HSE06 predicts that V_Al near the interfaces of SiO₂ on polar-terminated Al₀.₂₅Ga₀.₇₅N (3.9 Å into the Al₀.₂₅Ga₀.₇₅N from interface 2 (N-face (0001̄) Al₀.₂₅Ga₀.₇₅N against SiO₂), site bonded to 4 N) (remark: one site in one model; a metastable level; this method missed its lab check; includes rebonding) has a defect transition level above the valence band of Al₀.₂₅Ga₀.₇₅N for charge 0 → -1, without lattice relaxation after the transition of 2.08 eV, a reorganisation energy released in charge state -1 after vertical charge transition from 0 of 0.36 eV, a defect transition level above the valence band of Al₀.₂₅Ga₀.₇₅N for charge -1 → 0, without lattice relaxation after the transition of 0.33 eV, a reorganisation energy released in charge state 0 after vertical charge transition from -1 of 1.40 eV and a mass-weighted atomic displacement on charge capture or emission, ΔQ (0/-1) of 4.8 amu^½ Å. HSE06 predicts that N replacing O near the interface between an Al₂O₃ overlayer and Al₀.₂₅Ga₀.₇₅N(0001) (4.7 Å deep in a-Al₂O₃ on Ga-face Al₀.₂₅Ga₀.₇₅N (0001), interface 1, 3 Al neighbours) (remark: one site in one model; one charge is only metastable; the glass itself may hold the carrier; includes a wider rearrangement of the stack; this method missed its lab check) has a defect transition level above the valence band of Al₀.₂₅Ga₀.₇₅N for charge +3 → +2, without lattice relaxation after the transition of 1.02 eV, a reorganisation energy released in charge state +2 after vertical charge transition from +3 of 1.54 eV and a mass-weighted atomic displacement on charge capture or emission, ΔQ (+3/+2) of 1.9 amu^½ Å. HSE06 gives V_Ga near the interface of Si₃N₄ on polar Al₀.₂₅Ga₀.₇₅N surfaces (site 5.8 Å inside Al₀.₂₅Ga₀.₇₅N from interface 1, where the metal face (0001) of Al₀.₂₅Ga₀.₇₅N meets Si₃N₄, with 4 N nearest neighbours) (remark: one site in one model; this method missed its lab check) a defect transition level above the valence band of Al₀.₂₅Ga₀.₇₅N for charge -1 → -2, without lattice relaxation after the transition of 2.64 eV, a reorganisation energy released in charge state -2 after vertical charge transition from -1 of 0.60 eV, a defect transition level above the valence band of Al₀.₂₅Ga₀.₇₅N for charge -2 → -1, without lattice relaxation after the transition of 1.48 eV, a reorganisation energy released in charge state -1 after vertical charge transition from -2 of 0.56 eV and a mass-weighted atomic displacement on charge capture or emission, ΔQ (-1/-2) of 1.7 amu^½ Å.